Computed values

clean β-Ga2O3(010) surface, surface Ga atom (bonded to 3 O, and to I of the adsorbate; 0.2 Å above the adsorbate-free surface's top heavy atom) beside reacted SiH2I2 (split into SiH2 (on O) and 2 × I (on Ga)), surface concentration Γ = 0.73 nm⁻² by r2SCAN ΔSCF on r2SCAN+rVV10 geometries (remark: its lab check passed, but had no case like this; the surface is metastable, as it has a lower form; its calibration, in a metal, may not carry over; other products may be lower) => EB(Ga 2p3/2) (adsorbate-free surface E_vac = 0, calibrated to one experimental line) 1122.86 eV